Q: What does r²SCAN give for a CuSe2/ZnO(10-10) Schottky junction?
A: The specific interface energy γ_i is 0.96 J m-2.